Calculated properties

r2SCAN shifted to the HSE06 gap run on KPuTiO6 (space group P-31c) finished: refractive index perpendicular to the c axis at 589 nm = 2.37, index of refraction for c-polarized light (589 nm) = 1.97
r2SCAN+rVV10 run on AuC3NH5Cl (space group P21/m) finished: magnitude of CQ(Cl) = 32.2 MHz, highest NQR transition frequency for Cl = 16.1 MHz
r2SCAN+U run on spinel CdCr2O4 finished: average electron effective mass = 0.57 m_e
r2SCAN+rVV10 run on SrAgBiTe3 (space group P21/m) finished: electron occupation of the 4d subshell per silver atom = 9.9, centroid of the occupied Ag 4d PDOS (E_VBM = 0) = -4.12 eV, electron occupation of the 6s subshell per bismuth atom = 2.0, centroid of the occupied Bi 6s PDOS (E_VBM = 0) = -10.89 eV, electron occupation of the 6p subshell per bismuth atom = 2.5, electron occupation of the 5s subshell per tellurium atom = 1.9
r2SCAN+rVV10 run on LuScS2Br2 (space group Pmm2) finished: average Bader volume of Lu = 13.6 Å³, average Bader volume of Sc = 10.3 Å³, average Bader volume of S = 29.6 Å³, average Bader volume of Br = 37.8 Å³
DFT-r2SCAN run on LaRhSi2 (space group R-3m) finished: density of electronic states at εF = 0.40 per eV per atom
DFT-HSE06 run on Ba3FeSbO7 (space group I4mm) finished: max. abs. magnetic moment per Fe atom (within atomic spheres) = 3.90 μB, max. abs. magnetic moment per O atom (within atomic spheres) = 0.17 μB
DFT-r2SCAN run on Y2Ag2GeSi (space group P-6m2) finished: electron occupation of the 4p subshell per germanium atom = 3.5, germanium 4p band centre (filled states only, Fermi level at zero) = -2.63 eV, electron occupation of the 3p subshell per silicon atom = 3.4, silicon 3p band centre (filled states only, Fermi level at zero) = -2.62 eV
r2SCAN shifted to the HSE06 gap run on MgBeGeO4 (space group I-4) finished: long-wavelength refractive index = 1.67, high-frequency dielectric constant ε∞ = 2.80, n(589 nm) = 1.69, long-wavelength birefringence = 0.002, birefringence (λ = 589 nm) = 0.001, constringence = 59
DFT-r2SCAN run on YSc2B6 (space group P6/mmm) finished: elastic shear modulus = 181 GPa, Young's modulus of elasticity = 409 GPa, negative ratio of transverse to axial strain = 0.13, crystal density = 4.17 g/cc, bulk modulus = 184 GPa, elastic anisotropy (universal index) = 0.05
DFT-HSE06 run on K4Pa3SnO12 (space group Im-3m) finished: computed energy gap for one spin direction = 5.29 eV
r2SCAN+rVV10 run on C14H18N4 (space group Pc) finished: average Bader volume of C = 9.5 Å³, average Bader volume of H = 6.4 Å³, average Bader volume of N = 12.7 Å³
DFT-r2SCAN run on Pd12Cu6Au (space group R-3) finished: electron occupation of the 4d subshell per palladium atom = 9.4, palladium 4d band centre (filled states only, Fermi level at zero) = -2.51 eV, electron occupation of the 3d subshell per copper atom = 9.8, copper 3d band centre (filled states only, Fermi level at zero) = -2.01 eV, electron occupation of the 5d subshell per gold atom = 9.7, gold 5d band centre (filled states only, Fermi level at zero) = -4.31 eV
DFT-r2SCAN run on CoPd2Pt (space group P4mm) finished: DOS at EF with SOC = 0.90 per eV per atom
DFT-r2SCAN run on Ba2Ga2Ge2P (space group C2/m) finished: volume-specific absorption cross-section σ_abs/V of a small sphere in H₂O (400–700 nm) = 14 μm²/μm³, volume-specific absorption cross-section σ_abs/V of a small sphere in H₂O (700–1350 nm) = 4.3 μm²/μm³
DFT-r2SCAN run on AgScSe2 (space group Cm) finished: E_f = -1.23 eV atom⁻¹
r2SCAN+U run on RbSrPu2I8 (space group P2/m) finished: spin polarization of the current = 100 %
r2SCAN+rVV10 shifted to the HSE06 gap run on Rb2Ag2PaTe4 (space group C2/m) finished: refractive index at 589 nm nearly normal to the ab plane = 2.77, nb(589 nm) = 3.01, index of refraction at 3° to the a-axis for a wavelength of 589 nm = 3.15
DFT-r2SCAN run on CuPdAsS2 (space group Cmc21) finished: shortest Cu–S distance = 2.22 angstrom, shortest As–S distance = 2.26 angstrom, shortest Pd–S distance = 2.43 angstrom
DFT-r2SCAN run on ZrTi2Ta (space group P4/mmm) finished: mean Bader effective charge QB of Zr = 0.23 e, mean Bader effective charge QB of Ti = 0.51 e, mean Bader effective charge QB of Ta = -1.25 e
DFT-r2SCAN run on Sc2Ir6C (space group Fm-3m) finished: ε2 at 3 eV excluding the intraband (Drude) term = 24, ε2 at 5 eV excluding the intraband (Drude) term = 12
DFT-r2SCAN run on Sr2ScZrO6 (space group P21/c) finished: E_f = -3.30 eV atom⁻¹
DFT-r2SCAN run on La6NiZn5 (space group Immm) finished: E_f = -0.30 eV atom⁻¹
r2SCAN+rVV10 run on Ag3As11 (space group Cm) finished: bulk modulus = 46 GPa